We ran r2SCAN+rVV10 on the reaction GeH2* → Ge* + H2(g) (elimination from an adsorbed fragment; the group's H leaves with one of its own H atoms) bridging neighbouring atoms of two dimers in one row (Si and Si) on otherwise uncovered silicon (001) surface with 2×1 periodicity (surface cell area 2.36 nm²) (remark: not checked against measurements; a state with two lone dangling bonds may have a lower, spin-polarized form; includes a rearrangement after desorption) and found that its product desorption energy is -0.64 eV. When a Mn-vacancy complex in face-centered cubic Au (in the lowest-energy configuration along its migration path) is calculated with DFT (r2SCAN) (remark: a rival form or path lies close; the same calculation in PBEsol missed its lab check), the relaxation volume ΔV_rel is -9.5 Å3.